First-principles data

Crystal, Space group, Case, Theory, Remark, Isotropic ¹⁷⁷Hf hyperfine coupling a [MHz], Axial ¹⁷⁷Hf hyperfine coupling b (A∥ = a + 2b) [MHz]
monoclinic hafnia, No. 14, "hydrogen–tantalum complex (H_i–Ta_Hf), charge +1, spin 1/2, about C1 symmetry, nucleus: Hf with 7 O at 2.04 to 2.24 Å, 3.41 Å from the atom with the most spin", DFT-HSE06, hardly checked against measurements for such a metal; this charge is never the stable one; the isotropic part lacks core polarization, 8.69, -0.21